Simulation summary

hydroxylated monoclinic ZrO2(-111), with 4.5 bridging OH per nm², surface Zr atom (bonded to 8 O; 1.9 Å below the adsorbate-free surface's top heavy atom) beside intact adsorbed BF3, coverage 0.75 per nm² / PBEsol ΔSCF on r2SCAN+rVV10 geometries (remark: its lab check passed, but had no case like this; its calibration, in a metal, may not carry over; a bond of the surface opens; less sure for a transition metal in a compound) / core-level Zr 3d5/2 binding energy (from the vacuum level of the adsorbate-free surface, calibrated to one measured line) 186.03 eV